DFT results

We ran r²SCAN on Y3Mg3PdGe2 (No. 189) and found that its mean Bader effective charge Q_B of Y is 1.58 e, its mean Bader effective charge Q_B of Mg is 1.43 e, its mean Bader effective charge Q_B of Pd is -3.82 e and its mean Bader effective charge Q_B of Ge is -2.60 e.